Computed values

We ran WC on the Ti₂MoCu (110) surface in Fm3̄m (8.7-Å-thick slab) (remark: doubtful: it includes the strain energy of another functional's geometry) and found that its surface energy is 2.27 J/m2.
We ran r²SCAN on substitutional calcium on the barium site (Ca_Ba) in BaPd₂SnSb in P1̄ (on 1 of 6 sublattice sites) and found that its density of states within about 0.4 eV of the Fermi level is 0.482 states/eV per atom.
We ran r²SCAN on the (100) surface of Pd2CuIn in I4/mmm (8.1 Å film) and found that its work function is 4.45 eV.
We ran r²SCAN on the (100) surface of SrMg2InGe in I4mm (4.5 Å film) and found that its work function is 3.10 eV.
We ran r²SCAN on KMnTe2 in I-4m2 and found that its magnetic moment is 1.00 μB/atom.
When substitutional silicon on the indium site (Si_In) in CrVO4-type indium phosphate in Cmcm (on 1 of 6 sublattice sites) is calculated with GGA-PBEsol, the substitution energy is 0.25 eV.
We ran r²SCAN on Sr₆LiMgPd₆ in C2/m and found that its volume is 25.8 Å³/atom.
We ran r²SCAN on In₂BiSe₃S in C2/m and found that its density of states within about 0.4 eV of the Fermi level is 0.251 states/eV per atom.
When ytterbium dodecaboride in Fm3̄m is calculated with LDA (remark: doubtful: it includes the strain energy of another functional's geometry), the formation energy is -0.19 eV/atom.
We ran LDA on In3Ga3Al2As8 in R3m and found that its calculated gap between filled and empty levels is 0.000 eV.
When substitutional iodine on the tellurium site (I_Te) (site 3 of 4) in Mo₃VS₄Te₄ in Pm (on 1 of 8 sublattice sites) is calculated with HSE06+D3(BJ), the substitution energy is 0.52 eV.
When In2BiSb3 in P-6m2 is calculated with PET-OMat-S (machine-learned potential), the volume is 29.6 Å³/atom.
We ran vdW-DF-cx on the Mg₄NiAu₂ (101̄0) surface in R3̄m (6.4-Å-thick slab) (remark: doubtful: it includes the strain energy of another functional's geometry) and found that its surface energy is 1.43 J/m2.
When Sn₂PtS₅Se in Cm is calculated with PET-MAD-S 1.6+D3(BJ) (machine-learned potential), the shear modulus (Hill average) is 25.98 GPa, the Young's modulus (Hill average) is 64.84 GPa and the Poisson's ratio (Hill average) is 0.248.
When the (110) surface of Zr3TiRh4 in P4/mmm (6.6 Å film) is calculated with r²SCAN, the mean distance to the nearest neighbour is 2.699 Å, the distance between the film's outermost nuclei is 4.774 Å and the shortest distance between two atoms is 2.541 Å.
When the Hf₂IrSi₂ (100) surface in Immm (3.8-Å-thick slab) is calculated with GGA-PBEsol, the work function is 4.46 eV.
We ran GGA-PBEsol on the (110) surface of Nb2WMo6 in C2/m (8.4 Å film) and found that its surface energy is 3.43 J/m2.
We ran SevenNet-0 (machine-learned potential) on MgVO3 in Cmcm and found that its bulk modulus is 100 GPa.
We ran HSE12 on the Mg₅CdS₆ (010) surface in C2/m (16.6-Å-thick slab) and found that its calculated band gap is 2.70 eV.
We ran GGA-PBEsol on Pb substituting for Cu in Cu2InAlS4 in I-42m (1 in 8) and found that its substitution energy is 2.09 eV.
We ran r²SCAN on Ta₂W₄Ga₅B₃ in C2 and found that its mean distance from Ga to its 2 nearest neighbours is 2.369 Å.
When TiNb₅Ge₃ in R3 is calculated with MS1, the formation energy is -0.07 eV/atom.
We ran r²SCAN on substitutional gold on the copper site (Au_Cu) (site 3 of 4) in Rh₂PdCu₉ in P4/mmm (on 1 of 36 sublattice sites) and found that its density of states within about 0.4 eV of the Fermi level is 0.675 states/eV per atom.
We ran AM05 on Ca2Ga6SiGe in Amm2 and found that its density of states within about 0.4 eV of the Fermi level is 0.294 states/eV per atom.
When LuAlC in P2₁/m is calculated with PET-MAD-S 1.6 (machine-learned potential), the bulk modulus is 102 GPa.
When a (010)-oriented slab of MgHgS₂ (about 9 Å thick, orientation given in the ordered crystal's axes, with cadmium in place of the outermost mercury) is calculated with HISS+SOC, the ionization potential is 6.87 eV.
When the BaMg₂Bi₂ (101) surface in I4/mmm (4.4-Å-thick slab) is calculated with PET-OMAD-S (machine-learned potential), the surface energy is 0.47 J/m2.
When the Hf₂ZrNbN₄ (100) surface in I4̄m2 (4.5-Å-thick slab) is calculated with GGA-PBEsol, the work function is 2.84 eV.
We ran r²SCAN on substitutional gold on the cobalt site (Au_Co) in Mn₂CoAl in F4̄3m (on 1 of 8 sublattice sites) and found that its lattice constant a is 5.971 Å, its mean distance from the doped site to its 8 nearest neighbours is 2.677 Å and its change in volume per atom is 3.287 %.
We ran MACE-MPA-0+D3(BJ) (machine-learned potential) on Hf4TeSe3H4I4 in R3m and found that its volume is 21.2 Å³/atom.
We ran EAM (force field) on Ag3Cu2 in P4mm and found that its shear modulus (Hill average) is 37.90 GPa, its Young's modulus (Hill average) is 103.2 GPa, its elastic constant C11 is 196.9 GPa, its elastic constant C12 is 75.97 GPa, its elastic constant C13 is 111.6 GPa and its elastic constant C33 is 134.1 GPa.
We ran r²SCAN on substitutional chlorine on the oxygen site (Cl_O) (next to 1 Hf and 2 Sn) in HfSn₂GeO₈ in P4̄m2 (on 1 of 16 sublattice sites) and found that its lattice constant a is 3.937 Å, its lattice constant c is 10.50 Å, its mean distance from the doped site to its 3 nearest neighbours is 2.556 Å and its change in volume per atom is 4.530 %.